First-principles data

We ran r2SCAN+rVV10 on F-43m SiGe(110) on Cmcm Gd3NbO7(100) and found that its ideal work of separation is 1.52 J m⁻², its shortest interatomic distance across the interface is 1.64 Å and its interface dipole potential step ΔV is 3.32 eV.

When P4/mmm TiAl(110) on R-3m TlErS2(0001) is calculated with r2SCAN+rVV10 (remark: this method failed a lab check: work of separation), the ideal work of separation is 0.531 J m⁻².

When Ge/GaAs0.9375Sb0.0625 on GaAs(110) is calculated with HSE06 with spin–orbit coupling (remark: this method failed a lab check: barrier for electrons), the conduction band step from Ge to GaAs₀.₉₃₇₅Sb₀.₀₆₂₅ is -0.0283 eV.

When a TaMoN(001) contact to B₄C(010) is calculated with r2SCAN+rVV10 with HSE06 band edges (remark: this method failed a lab check: a barrier's change between two metals on one substrate), the n-type Schottky barrier is 2.61 eV and the p-type Schottky barrier is 1.18 eV.

We ran r2SCAN+rVV10 with HSE06 band edges on the orthorhombic BaTiO₃(010)/CaIn₂P₂(101̄0) heterojunction and found that its valence band step from CaIn₂P₂ to BaTiO₃ is -3.54 eV and its conduction band step from CaIn₂P₂ to BaTiO₃ is -1.17 eV.

When R-3 MgPdF6(0001) on P42/mnm SnO2(100), fit 2 is calculated with r2SCAN+rVV10, the ideal work of separation is 0.386 J m⁻², the shortest interatomic distance across the interface is 1.95 Å and the interface dipole potential step ΔV is 2.92 eV.

We ran r2SCAN+rVV10 with HSE06 band edges on a NbIr₃(111) contact to MgB₉N(0001) (remark: this method failed a lab check: a barrier's change between two metals on one substrate) and found that its n-type Schottky barrier is 1.32 eV and its p-type Schottky barrier is 1.03 eV.

When a Hf(0001)/AlInN₂(010) [wurtzite (10-10)] junction is calculated with r2SCAN+rVV10 (remark: this method failed a lab check: work of separation), the ideal work of separation is 4.11 J m⁻².

When a PdSe₂(001)/LiBr(100) junction is calculated with r2SCAN+rVV10, the ideal work of separation is 0.235 J m⁻², the shortest interatomic distance across the interface is 3.15 Å and the interface dipole potential step ΔV is -0.0440 eV.

When the K₂PtS₂(011)/Ge(111) heterojunction is calculated with r2SCAN+rVV10 with HSE06 band edges, the valence band step from Ge to K₂PtS₂ is -1.78 eV and the conduction band step from Ge to K₂PtS₂ is -0.0485 eV.

When a Pd₄S(001)/RbCaF₃(100) junction is calculated with r2SCAN+rVV10 (remark: this method failed a lab check: work of separation), the ideal work of separation is 0.670 J m⁻².

We ran r2SCAN+rVV10 with HSE06 band edges on a bcc W(110) contact to rhombohedral InSe(0001) (remark: this method failed a lab check: a barrier's change between two metals on one substrate) and found that its n-type Schottky barrier is 0.837 eV and its p-type Schottky barrier is 0.287 eV.